First-principles data

We ran r2SCAN on tetragonal MgIn2Ga2 in P4/mbm, no. 127 and found that its bandwidth of hyperbolic dispersion is 0.00 eV and its mean interband ε″ (800–2500 nm) is 72.

When orthorhombic Ba2RhPtIn4 in Amm2, no. 38 is calculated with r2SCAN, the bandwidth of hyperbolic dispersion is 0.00 eV and the mean interband ε″ (800–2500 nm) is 32.

When tetragonal Sr2MgCu3Ga4 in P-4m2, no. 115 is calculated with r2SCAN, the bandwidth of hyperbolic dispersion is 0.00 eV and the mean interband ε″ (800–2500 nm) is 32.

We ran r2SCAN on orthorhombic SrAg4Ga in Cmmm, no. 65 and found that its bandwidth of hyperbolic dispersion is 0.00 eV and its mean interband ε″ (800–2500 nm) is 24.

We ran r2SCAN on Ba2Pt4SnGe3 in P-4m2 and found that its bandwidth of hyperbolic dispersion is 0.00 eV and its mean interband ε″ (800–2500 nm) is 32.

We ran r2SCAN+rVV10 on Ti2NbS6 in C2/m and found that its bandwidth of hyperbolic dispersion is 0.19 eV and its mean interband ε″ (800–2500 nm) is 7.0.

When tetragonal Sc2WRh9 in P4/mmm, no. 123 is calculated with r2SCAN, the bandwidth of hyperbolic dispersion is 0.00 eV and the mean interband ε″ (800–2500 nm) is 56.

We ran r2SCAN on YNi2Zn9 in I41/amd and found that its bandwidth of hyperbolic dispersion is 0.00 eV and its mean interband ε″ (800–2500 nm) is 45.

When tetragonal CaZnAs2 in P4/nmm, no. 129 is calculated with r2SCAN, the bandwidth of hyperbolic dispersion is 1.48 eV and the mean interband ε″ (800–2500 nm) is 5.7.

When orthorhombic Y5Rh2Pt2 in Cmce, no. 64 is calculated with r2SCAN, the bandwidth of hyperbolic dispersion is 0.00 eV and the mean interband ε″ (800–2500 nm) is 42.

When orthorhombic LaYTe6 in Amm2, no. 38 is calculated with r2SCAN+rVV10, the bandwidth of hyperbolic dispersion is 1.95 eV and the mean interband ε″ (800–2500 nm) is 16.

We ran r2SCAN on hexagonal Pd3AgAu3 in P63/m, no. 176 and found that its bandwidth of hyperbolic dispersion is 0.00 eV and its mean interband ε″ (800–2500 nm) is 38.